ordered MoOI0.5Cl3.5 (#1) | M06-SX | calculated band gap Eg: 1.52 eV
F1 O1 P1 (#4), +2.4% uniaxial strain along [001] | HSE06+D3 | calculated band gap Eg: 5.38 eV
Cr1 Ir6 Mo1 (#123), -4.5% uniaxial strain along [100], other dimensions held | DFT (r2SCAN) | calculated band gap Eg: 0.00 eV
Ag1 Ge2 Te3 (#15), +2% biaxial strain in the (010) plane | DFT (r2SCAN) | calculated band gap Eg: 0.00 eV
Au2 V1 (#63), +3.6% biaxial strain in the (010) plane, other dimensions held | hybrid DFT (HSE06) | calculated band gap Eg: 0.00 eV
Co1 Mn1 Nb1 Si2 (#119) | PBEsol+DMFT (remark: not the ground state) | calculated band gap Eg: 0.00 eV
Al1 Co2 Si1 (#225), spins alternating (001) planes | rVV10 | calculated band gap Eg: 0.00 eV
δ′-Ti2N (I41/amd) | DFT (LDA) | calculated band gap Eg: 0.00 eV
Mn4AuSn5 (P4/mmm) | DFT (PBEsol) | calculated band gap Eg: 0.00 eV
SrGeS2 (P4/mmm) | hybrid DFT (HSE06) | calculated band gap Eg: 1.17 eV
ordered Hf0.5Ti0.5Nb0.5Ta0.5C2 (#2), -0.8% biaxial strain in the (100) plane | DFT (r2SCAN) | calculated band gap Eg: 0.00 eV
Bi1 Cr2 Te6 (#162), spins alternating (0001) planes | hybrid DFT (HSE06) | calculated band gap Eg: 0.00 eV